Crystal & Space group & Functional & Average Ca Bader charge [e] & Average Hf Bader charge [e] & Average F Bader charge [e] \\
\hline
CaHf₂F₁₁ & Ibam & r²SCAN & 1.74 & 2.94 & -0.69 \\